1. Sn-substituted Pca2₁ HfO2, 6.25% of cation sites, zero external stress, single Hf30Sn2O64 SQS cell, concerted ferroelectric switching by O migration across the cation layers via Pbcm: HSE06 on r²SCAN+rVV10 geometries (remark: not checked against measurements) polarization reversal barrier 197.7 meV per formula unit
2. La-doped wurtzite Al0.75Sc0.25N with La on 8.33% of cation sites, (0001) film under +3% biaxial strain, one quasirandom Al32Sc12La4N48 supercell, lowest of the unconstrained polarization-reversal paths found, 48 f.u. reversed: PBEsol (remark: not checked against measurements) polarization reversal barrier 42.9 meV per formula unit
3. aluminum- and scandium-doped Pca2_1 ZrO2 with the two dopants on 3.12% and 3.12% of the cation sites respectively and 1.56% of the O sites vacant for charge compensation, fully relaxed, one Zr30AlScO63 SQS, lowest unconstrained polarization switching pathway found for 32 f.u.: HSE06 on r²SCAN+rVV10 geometries (remark: not checked against measurements) polarization reversal barrier 27.8 meV per formula unit
4. Mg/Si co-substituted wurtzite GaN with cation-site fractions of 16.7% Mg and 16.7% Si, fully relaxed, one Ga32Mg8Si8N48 SQS, lowest unconstrained polarization switching pathway found for 48 f.u.: PBEsol (remark: not checked against measurements) polarization reversal barrier 98.1 meV per formula unit
5. In-doped wurtzite AlN with In on 8.33% of cation sites, film orientation (0001), biaxial strain +2%, one Al44In4N48 SQS, switching path: uniform, via layered hexagonal: r2SCAN (remark: not checked against measurements) polarization reversal barrier 332.9 meV per formula unit, end-point energy difference of the switching path (final minus initial) at fixed dopant arrangement 0.1 meV per formula unit, spontaneous polarisation along c, taken as half the switched charge 123.3 μC/cm2
6. wurtzite Al0.67Sc0.33N with Ca on 12.5% of the cation sites and compensating vacancies on 4.17% of the N sites, stress-free, one quasi-random Al26Sc16Ca6N46 cell, uniform polarization reversal through the layered hexagonal structure: r²SCAN+rVV10 (remark: not checked against measurements) polarization reversal barrier 45.3 meV per formula unit, end-point energy difference of the switching path (final minus initial) at fixed dopant arrangement 12.7 meV per formula unit, spontaneous polarisation along c, taken as half the switched charge 75.2 μC/cm2
7. La-doped wurtzite GaN with La on 8.33% of cation sites, (0001) film under -3% biaxial strain, one quasirandom Ga44La4N48 supercell, lowest of the unconstrained polarization-reversal paths found, 48 f.u. reversed: PBEsol (remark: not checked against measurements) polarization reversal barrier 88.3 meV per formula unit
8. Ti-substituted Pca2₁ Hf0.5Zr0.5O2, 6.25% of cation sites, (001) film with ε_xx = ε_yy = -1% in the film plane, one Hf15Zr15Ti2O64 SQS supercell, homogeneous reversal via space group Pbcm, O atoms traversing the cation planes: HSE06 on r²SCAN+rVV10 geometries (remark: not checked against measurements) polarization reversal barrier 158.1 meV per formula unit
9. wurtzite GaN co-doped with Mg on 2.08% of cation sites and O on 2.08% of anion sites, fully relaxed, one Ga47MgN47O SQS, lowest unconstrained polarization switching pathway found for 48 f.u.: LDA (remark: not checked against measurements) polarization reversal barrier 117.3 meV per formula unit
10. Ce-substituted Pca2₁ ZrO2, 6.25% of cation sites, (111) film under -2% biaxial strain, one quasirandom Zr30Ce2O64 supercell, lowest of the unconstrained polarization-reversal paths found, 32 f.u. reversed: r2SCAN (remark: not checked against measurements) polarization reversal barrier 15.7 meV per formula unit
11. polar orthorhombic (Pca21) Hf0.5Zr0.5O2 with Ga on 6.25% of the cation sites, Sc on 6.25% of the cation sites and compensating vacancies on 3.12% of the O sites, stress-free, one quasi-random Hf14Zr14Ga2Sc2O62 cell, uniform polarization reversal with the polar and spacer layers swapping roles: HSE06 on r²SCAN+rVV10 geometries (remark: not checked against measurements; a more distorted form of the stress-free polar phase is lower) polarization reversal barrier 57.0 meV per formula unit
12. Pca2₁ ZrO2 with 6.25% Sc on cation sites and 3.12% F on anion sites, fully relaxed, one Zr30Sc2O62F2 SQS, lowest unconstrained polarization switching pathway found for 32 f.u.: r²SCAN+rVV10 (remark: not checked against measurements) polarization reversal barrier 44.5 meV per formula unit